F/Si(100) at a coverage of 13.5 atoms/nm² (starting from the clean p(2×2) buckled-dimer surface), one impact of a neutral 50 eV Ar atom, incident along the normal, on a line that passes 1.99 Å from F 0.9 Å above the top and 1.23 Å from F 0.2 Å below the top, slab at 0 K | r2SCAN molecular dynamics (remark: not checked against measurements; a longer run might end differently; one trajectory, not a mean) | z_top − z_Ar for the Ar that stays, relaxed, with z_top the host's highest atom: -2.2 Å | distance from the Ar that stays to the nearest F atom (after relaxing): 3.30 Å | broken-bond count in the slab among the atoms that remain, after relaxation: 2 | number of new bonds in the slab between the atoms that remain, after relaxing: 2
rearranged form of amorphous SiO2 with F, one impact of a neutral 15 eV Ar atom, incident along the normal, aimed at a point 0.1 Å from the highest atom, which is F, on a line that passes 0.10 Å from F 0.8 Å above the top and 1.02 Å from Si 0.4 Å below the top, slab at 0 K | PBEsol molecular dynamics (remark: not checked against measurements; one trajectory, not a mean; a learned potential made the glass) | z_top − z_Ar for the Ar that stays, relaxed, with z_top the host's highest atom: 0.9 Å | distance from the Ar that stays to the nearest F atom (after relaxing): 3.62 Å | broken-bond count in the slab among the atoms that remain, after relaxation: 1 | number of new bonds in the slab between the atoms that remain, after relaxing: 2